Simulation summary

crystal	space group	case	functional	result
CuInSnO4	Imma	-	DFT-LDA	density of states within about 0.4 eV of the Fermi level 0.202 states/eV per atom; spin polarisation near the Fermi level -51.90 %; largest spin moment on one atom 0.208 μB
Ga2AsCl(100) slab	Pmn2_1	d_slab = 6.0 Å	GGA-PBEsol	electron affinity 4.73 eV